First-principles data

Si-terminated Mo3Si(110) with one Mo atom 1.5 Å below the surface replaced by Ir
functional: r²SCAN+rVV10 on rescaled rev-vdW-DF2 geometries
remark: the same calculation in rev-vdW-DF2 missed its lab check on pure metals
formation energy of substitutional Ir on the Mo site (referenced to the elemental solids): 0.41 eV
segregation energy ΔE_seg referenced to a like site 4.1 Å beneath the surface (negative values favour this site): -0.33 eV

amorphous gallium zinc oxide with an atomic Ga:Zn ratio of 1:1, O atom (bonded to 1 Ga and 2 Zn; to 2 Ga and 1 Zn without the defect; 3.76 Å from the defect) at interstitial H (charge -1; as a hydroxyl; nearest metals Ga at 2.4 Å, Ga at 2.6 Å, Zn at 2.7 Å, Ga at 2.8 Å and Ga at 2.8 Å)
functional: HSE06 on r²SCAN geometries
remark: such values missed their lab check; a learned potential made the glass; metals trap two of the electrons
¹⁷O quadrupolar coupling constant C_Q: 4.97 MHz

amorphous Ga-Zn oxide (Ga:Zn = 2:1), Zn atom (bonded to 4 O at 1.91 to 2.06 Å), defect-free, quenched sample 8
functional: HSE06 on r²SCAN geometries
remark: such values missed their lab check; a learned potential made the glass
C_Q (e²qQ/h) of ⁶⁷Zn: 36.5 MHz

Ga1 N1, substitutional Ag impurity at the Ga site, charge +1, spin 3/2, about C3v symmetry, nucleus: N with 3 Ga at 1.95 to 1.96 Å and 1 Ag at 2.14 Å, 2.14 Å from the atom with the most spin, mean of 4 alike
functional: PBEsol on HSE06 geometries
¹⁴N isotropic hyperfine coupling constant: 5.42 MHz
¹⁴N anisotropic hyperfine constant b (A∥ = a + 2b): 4.90 MHz
¹⁴N quadrupole coupling constant e²qQ/h: 1.52 MHz
∫(ρ↑ − ρ↓) dV over the atom's Voronoi cell: 0.400 electrons